First-principles data

When the tetragonal P42/nmc phase of Hf0.5Zr0.5O2 with Mg on 3.12% of the cation sublattice, 1.56% of O sites vacant for charge compensation and a further 1.56% vacant without compensation (stress-free, one quasi-random Zr16Hf15MgO62 cell) is calculated with r2SCAN+rVV10 (remark: this method missed its lab check; the cell is held, and may deform if free; linear only in small fields; functionals disagree widely; the atoms moved further after the cell was relaxed, which leaves some stress), the average clamped static dielectric constant is 94.6, the lowest principal static κ at fixed strain is 19.0, the ε2^S (static, ε1^S ≤ ε2^S ≤ ε3^S, principal values) is 59.1 and the greatest principal value of the static relative permittivity tensor at zero strain change is 205.7.

When interstitially incorporated Mn in amorphous HfSiO4 (charge +1, Fermi level at mid-gap, mean over cells' lowest sites) is calculated with r2SCAN+rVV10 on r2SCAN geometries (remark: not checked against measurements; a learned potential made the glass; charge or spin leaves the guest in some cells), the dissolution energy relative to bulk Mn is 0.14 eV and the E_sol vs. isolated Mn atom is -3.31 eV.

We ran LC-ωPBE-D3(BJ)/SMD//B3LYP-D4 on the aqueous cleavage of the Si-O bond of Si-OH at a bridgehead of the cage Si(OSiH2O)3SiH (a cluster model of SiO2) by water (3 further explicit waters, in pure water, associative path) (remark: this method missed its lab check) and found that its ΔGRC relative to isolated reactants (T = 25 °C) is 16.0 kJ mol⁻¹, its Gibbs energy change from the separated reactants to the first intermediate (adduct) at 25 °C is 50.1 kJ mol⁻¹, its free energy of intermediate 2 (an adduct) with respect to the isolated reactants at 25 °C is 83.7 kJ mol⁻¹, its relative free energy ΔG of the adduct INT3 at 25 °C with the separated reactants as reference is 46.8 kJ mol⁻¹, its relative Gibbs energy of TS4 (Si-O bond breaking, 25 °C, separated reactants set to zero) is 50.2 kJ mol⁻¹ and its ΔG of the product complex vs. separated reactants (25 °C) is 16.3 kJ mol⁻¹.

When the reaction AlCl3 → AlCl2* + Cl* (dissociative adsorption) on bare Ta(110) (1.23 nm² cell) is calculated with r2SCAN+rVV10 (remark: not checked against measurements; other bonds change too), the product energy referenced to the separated reactants is -4.54 eV.

We ran HSE06+rVV10 on r2SCAN+rVV10 geometries on lone titanium adatom on suspended monolayer 1H-WS2 with one W vacancy and its entire first S coordination shell of six atoms also vacant (remark: not checked against measurements; the empty opening is metastable; leaving the opening costs more) and found that its through-sheet diffusion barrier from the deepest site is 0.42 eV.

We ran r2SCAN on HSE06 geometries on N on O's site next to a vacancy of O in MgO (Fm-3m) (charge +2, spin 1/2, about C2 symmetry, nucleus: O with 6 Mg at 2.07 to 2.17 Å, 2.9 Å from the atom with the most spin, mean of 2 alike) and found that its ¹⁷O quadrupole coupling constant is -0.72 MHz and its site spin magnetisation (Voronoi-cell integration) is 0.022 electrons.

When the reaction Al-O + HF → Al-F + H-O of one molecule with one Al-O bond in LaAlO3 glass (at one 1.76 Å bond picked for a low product, with the attacked Al bonded to 4 O, and the leaving O to 2 Al and 1 La at angles of 95° and 121° to the bond) is calculated with PBE0-D3(BJ) on r2SCAN+rVV10 geometries (remark: a learned potential made the glass), the calculated E_LUMO − E_HOMO at Γ for the starting cell without the molecule is 6.00 eV.

When a PtSSe/PtS2 van der Waals bilayer midway between AbC AbC and AbC BcA stacking, upper PtSSe layer with S facing PtS2, Se facing vacuum and Pt in between (sites lettered from the bottom, anions in capitals, strained to a common lattice) is calculated with r2SCAN+rVV10 (remark: not checked against measurements), the relative energy with respect to AbC AbC stacking is 41.27 meV per unit cell, the vdW gap d_vdW (atomic plane to atomic plane) is 3.050 Å and the electrostatic potential offset between vacuum plateaus (top minus bottom) is 710.6 mV.

When the point defect Ru_Ga in gallium(III) nitride (GaN) (charge -1, spin 2, about Cs symmetry, nucleus: Ga with 4 N at 1.90 to 1.97 Å, 3.16 Å from the atom with the most spin, mean of 2 alike) is calculated with PBEsol on HSE06 geometries (remark: the ground state is unsure), the ⁶⁹Ga quadrupolar coupling constant CQ is -11.7 MHz and the site spin magnetisation (Voronoi-cell integration) is 0.014 electrons.

We ran r2SCAN-D4/SMD//B3LYP-D4 on the aqueous cleavage of the Ge-Si bond of GeH2-Si on an edge of a ten-atom cage cut from silicon and capped with H, as on a (100) face, with Si elsewhere (a cluster model of SiGe) by F⁻ (3 further explicit waters, etchant at 1 mol/L, an alternative to the lowest path found, direct path with no adduct) (remark: this method missed its lab check; rough, as a constrained structure stands in for a saddle; ωB97M-V's barriers for Ge and SiGe are far above those from measured etch rates) and found that its maximum Gibbs energy rise from the reactants or any minimum to a later transition state at 25 °C is 155.0 kJ mol⁻¹.

When an O atom (bonded to 2 In and 1 Zn; 3.58 Å from the defect) at interstitial H (charge -1; as H on metal; nearest metals Zn at 1.7 Å, Zn at 2.0 Å, In at 2.0 Å, In at 2.8 Å and Zn at 3.3 Å) in amorphous indium-zinc oxide (1:2 In:Zn) is calculated with DFT (r2SCAN) (remark: such values missed their lab check; a learned potential made the glass; it may ionize in a larger cell; usually not the lowest form at this charge), the oxygen-17 quadrupolar coupling C_Q is 4.46 MHz and the quadrupolar asymmetry parameter ηQ is 0.21.

We ran HSE06 on r2SCAN geometries on an O atom (bonded to 2 In and 1 Ga at 1.86 to 2.27 Å) in amorphous In-Ga oxide (In:Ga = 1:1) (defect-free, quenched sample 5) (remark: such values missed their lab check; a learned potential made the glass) and found that its oxygen-17 quadrupolar coupling C_Q is 5.34 MHz.

We ran DFT (r2SCAN) on the recoil ejection of F from the surface of rearranged form of bare monoclinic HfO2(001), then modified (O replaced by 2 F: 0.9 per nm²) (kick along the outward normal to the F atom, which has 2 F-Hf bonds to the surface and is outermost, 1.06 nm² cell at 0 K) and found that its mean F–Hf anchoring bond length, pre-kick is 2.17 Å, its net Bader charge of the kicked fluorine atom prior to recoil is -0.75 e and its mean partial charge from Bader analysis on the hafnium attached to it before momentum transfer is 2.59 e.

When a C atom (in C6H17HfN2O; bonded to 3 H and C; one of 2 alike) of the adsorbed product of the step O-Hf(NEtMe)3* + H2O → O-Hf(NEtMe)2(OH)* + HNEtMe (earlier: Hf(NEtMe)4 binds at O-H and loses NEtMe as HNEtMe) on amorphous Ta2O5 with 4.7 OH per nm² (coverage 0.79 per nm²) is calculated with PBEsol ΔSCF on r2SCAN+rVV10 geometries (remark: its lab check passed, but had no case like this; one small patch, and a learned potential made the glass; the surface is metastable, as it has a lower form; the product may have lower forms), the C 1s core ionization energy (relative to the vacuum level of the surface with no adsorbate, calibrated using one experimental peak) is 289.34 eV.

When the aqueous equilibrium [Cu(NO3)2(H2O)2]⁻ + NO3⁻ ⇌ [Cu(NO3)3]²⁻ + 2 H2O (ligand, in any protonation state: nitrate) is calculated with PBE0-D3(BJ)/SMD//B3LYP-D4 with no outer waters (remark: the same calculation in ωB97M-V/SMD missed its lab check; the method's mean absolute error on like measurements is 10.0 log units), the log10 of the association constant at 25 °C is -0.1.

When an O atom (bonded to 2 In and 2 Zn at 1.98 to 2.22 Å) in amorphous indium-zinc oxide (1:3 In:Zn) (defect-free, quenched sample 5) is calculated with HSE06 on r2SCAN geometries (remark: such values missed their lab check; a learned potential made the glass), the oxygen-17 quadrupolar coupling C_Q is -1.76 MHz.

When gold at the Mo(110)//bcc Ta(110) coincidence interphase boundary (substituting on the most compressed Mo site, one solute atom per 0.63 nm², matched at 9:8 surface cells, rotated by 19.5°, Ta strained by 1.1% and 1.1%) is calculated with DFT (r2SCAN) (remark: not checked against measurements; an idealized interface, with no sites tried inside the Ta; an atom of the conductor has entered the other material), the energy change on moving the solute from a substitutional site in bulk Mo to the segregation site is 0.26 eV.

When the etch step (*N)2SiF2 + HF(g) + H2O(g) → (*N)SiF3 + *NH + H2O(g) (HF breaking the Si-N back bond, with H2O as the proton's relay; once the site has reacted with 1 HF; the site also has a dative bond to *NH2) on (0001) surface of β-Si3N4 terminated by F (6.0 nm⁻²) and NH (6.0 nm⁻²) (1.50 nm² cell) is calculated with r2SCAN+rVV10 (remark: charges from the smooth valence density), the AIM atomic charge of the reacting N at the TS geometry is -2.19 e, the AIM atomic charge of the reacting Si at the TS geometry is 3.17 e, the AIM atomic charge of the reacting F at the TS geometry is -0.79 e and the AIM atomic charge of the reacting O at the TS geometry is -1.35 e.

When the (B_C–H_i) defect complex in 4H-carborundum (on the quasi-cubic site of C, net spin 1 μB at charge -1 and 0 μB at charge -2) is calculated with hybrid DFT (HSE06) (remark: one charge is never the lowest (negative U); the pair isn't bound at some charges), the offset ΔQ of the potential energy curve minima for charge states -1 and -2 is 1.73 amu^½ Å and the ΔR_max between charge states -1 and -2 is 0.89 Å.

We ran r2SCAN+rVV10 + harmonic transition-state theory on rescaled r2SCAN geometries and vibrations on boron hopping between interstitial positions in Nb4N3 (I4/mmm) (on the way B takes a site of N and pushes that atom out, in the slowest direction, along [001]) (remark: not checked against measurements; a lower path may have been missed) and found that its log10 diffusivity (m²/s, T = 100 °C) is -68.4, its log10 diffusivity (m²/s, T = 400 °C) is -39.9, its log10 diffusivity (m²/s, T = 800 °C) is -26.8, its effective activation energy of diffusivity, −kB d(ln D)/d(1/T), at 400 °C is 4.72 eV and its common logarithm of the diffusion frequency factor D₀ in m²/s at 400 °C is -4.6.

When SiHCl3 on the Si-terminated RhSi(011) surface (MnP type, axes b < a < c) with a precoverage of 20.2 Rh per nm² (1.58 nm² cell) is calculated with rev-vdW-DF2 (remark: this method missed its lab check on clean surfaces; an adsorbed state may be short-lived; it may split as it lands), the adsorption energy E_ads (negative = bound) is -0.82 eV and the shift in adsorption energy vs. the clean surface (positive if weaker) is -0.33 eV.

We ran rev-vdW-DF2 on NO on S's site in free-standing monolayer 1T-HfS2 (remark: such values missed their lab check) and found that its acceptor ionization energy (0/−1) is 0.05 eV, its acceptor level (0/−1) below Ec is 1.18 eV and its absolute (0/-1) transition level (vacuum level = 0) is -6.47 eV.

We ran r2SCAN+rVV10 on RuCp2 adsorbed on Si(111), with one OH on each top Si atom (coverage 0.87 per nm², intact) (remark: an idealized termination) and found that its adsorbate-induced shift of the vacuum level is -0.23 eV.

When the Ti–O scission reaction between HF and a water-solvated titanium silicate cluster (Ti(OH)3-OSi(OH)3) (3 further explicit waters, etchant at 1 mol/L, a path on which the metal first binds the new group) is calculated with ωB97M-V/SMD//B3LYP-D4 (remark: this method missed its lab check; includes the metal's uptake of water; the metal may hold too few waters; forms with a further bridge, which can be much lower, were left out), the ΔGRC relative to isolated reactants (T = 25 °C) is -9.0 kJ mol⁻¹, the free energy of the Ti–F bond-forming transition state TS1 relative to the isolated reactants at 25 °C is -6.7 kJ mol⁻¹, the ΔG(INT1) at 25 °C relative to separated reactants (scissile bond intact, incoming non-water ligand coordinated to the metal) is -42.2 kJ mol⁻¹, the ΔG of the second intermediate vs. separated reactants (bond intact, new ligand other than H2O on the metal, 25 °C) is -11.3 kJ mol⁻¹ and the Gibbs free energy of TS3 (Ti-O bond cleavage) relative to the separated reactants at 25 °C is 0.4 kJ mol⁻¹.

When MgCp2 adsorbed on hydroxylated β-Ga2O3(010), with 5.8 terminal OH and 5.8 bridging OH per nm² (coverage 0.73 per nm², intact) is calculated with r2SCAN+rVV10 (remark: partly dissociated, with a bond stretched by over 18%), the surface deformation energy is 1.30 eV, the distortion energy of the adsorbate, E_dist,ads is 2.95 eV, the ΔE_int of the deformed adsorbate and slab is -5.95 eV and the adsorption energy contribution from nonlocal vdW correlation is -0.70 eV.

We ran r2SCAN+rVV10 on a Fe monomer at a close-packed step on V(110) (remark: this method missed its lab check on metal adatoms; the adatom is metastable, as it's lower once it enters or rearranges the surface; functionals disagree on its spin) and found that its step-foot adsorption energy, E_ads = E(slab+atom) − E(slab) − E(atom) is -4.603 eV.

We ran r2SCAN with half a core hole on an O atom (of a hydroxyl; neighbours Zn at 1.94 Å (which has 4 O), Zn at 2.08 Å (4 O), Zn at 2.20 Å (4 O); H at 0.968 Å; 0.97 Å from the defect) at interstitial H (charge +1; as a hydroxyl; nearest metals Zn at 2.3 Å, Zn at 2.4 Å, Zn at 2.4 Å, Zn at 2.6 Å and Ga at 3.6 Å) in amorphous gallium-zinc oxide (1:1 Ga:Zn) (1 eV broadening, energy scale calibrated to ZnO's measured peak) (remark: such values missed their lab check; a learned potential made the glass) and found that its O K-edge XANES onset energy at σ = 0.25 Mb is 533.96 eV, its centre of gravity of the oxygen K-edge X-ray absorption spectrum over 528–548 eV is 539.88 eV, its 1st peak energy in O K-XANES (of 2 peaks) is 537.7 eV and its hν at the 2nd of 2 O K-edge absorption maxima is 541.3 eV.

We ran DFT (r2SCAN) on the point defect Mn_Si in zircon-type ZrSiO4 (remark: this charge state isn't settled) and found that its d_min(Mn–O), q = +3 is 1.61 Å and its displacement of Mn from the lattice site in charge state +3 is 0.00 Å.

We ran DFT (PBEsol) on the band of the wag of CH2 bonded to C and Si (mixed with the rock of CH3 bonded to C; one mode per cell) at the reacting site before the step O-H* + O-Si(nPr)Cl2* → (O)2Si(nPr)Cl* + HCl (earlier: Si(nPr)Cl3 binds at O-H and loses Cl as HCl) on amorphous SiO2 with 4.1 OH per nm² (1.5 nm² cell) (remark: not checked against measurements; one small patch, and a learned potential made the glass) and found that its IIR per cell (E ⊥ surface) is 1.3 km/mol.

We ran r2SCAN+rVV10 on the reaction NH3 → NH2* + H* (dissociative adsorption) on bare wurtzite ZnO(10-10) (1.34 nm² cell) and found that its TS bond length of the new H-O bond is 1.17 Å, its TS bond length of the new N-Zn bond is 1.94 Å, its TS bond length of the scissile H-N bond is 1.36 Å and its lower limit for the imaginary reaction-coordinate frequency of the activated complex is 844 cm⁻¹.

We ran TASK on near-interface Sn_Si in the Si4O5N2/Si(001) system (1.2 Å into the amorphous Si4O5N2 from interface 2, at a site bonded to 1 N + 3 O) (remark: one site in one model; one charge is only metastable; includes a wider rearrangement of the stack; the same calculation in HSE06 missed its lab check) and found that its ε(0/-1) − E_VBM, Si is 2.83 eV and its ε(0/-2) − E_VBM, Si is 1.74 eV.

When the point defect Fe_Ti in rutile titania (net spin 4 μB at charge 0 and 5 μB at charge -1) is calculated with DFT (r2SCAN) (remark: depends on the cell's size; the host also self-traps holes; such energies were too low in their lab check), the vertical photoionization energy for hole emission from charge state 0 is 1.73 eV.